First-principles data

monoclinic zirconia (P21/c), Ni at the Zr position (Ni_Zr), charge -1, spin 1/2, about C1 symmetry, nucleus: Zr with 7 O at 2.05 to 2.30 Å, 3.8 Å from the atom with the most spin; DD-PBE0 on HSE06 geometries (remark: hardly checked against measurements for such a metal; the isotropic part is numerically unsure by about 3 MHz; the isotropic part lacks core polarization); ⁹¹Zr Fermi contact term A_iso 4.50 MHz
HfZrO4 (HZO) (Pc), S at the O position (S_O), polar orthorhombic phase, Hf and Zr in alternate (001) planes, charge -1, spin 1/2, on the O site with 1 Hf and 2 Zr at a mean 2.11 Å, about C1 symmetry, nucleus: Zr with 6 O at 2.10 to 2.38 Å and 1 S at 2.37 Å, with the most spin; PBEsol on HSE06 geometries (remark: hardly checked against measurements for such a metal; much of the isotropic part may be the PAW potential's error; the isotropic part is numerically unsure by about 3 MHz; the orbital term is left out, and may be large; the isotropic part lacks core polarization); ⁹¹Zr Fermi contact term A_iso 41.3 MHz